Calculated properties

Within r2SCAN meta-GGA, Cu2InAlSe4 (I-42m) (remark: signs depend on the cell's orientation) is found to have a d14 of -3.7 pC/N and a d36 of -1.1 pC/N.